Simulation summary

Ti2B3 in Cmcm, element: B
functional: r²SCAN
main component Vzz of the boron EFG tensor: 0.33 10²¹ V/m²
B quadrupolar asymmetry parameter ηQ: 0.06
¹¹B quadrupolar coupling constant: 0.33 MHz
ν_NQR(¹¹B): 0.16 MHz